monoclinic ordered Ga2.5Al0.5NP2 [Cm], -1% [010] uniaxial strain / MACE-MPA-0 (machine-learned potential) / strain-induced change in total energy: 0.578 meV/atom / uniaxial stress (tension positive): -1.054 GPa
Cd3ZnSe4 [Pm], at 4 GPa / Stillinger-Weber (force field) / volume: 24.7 Å³ per atom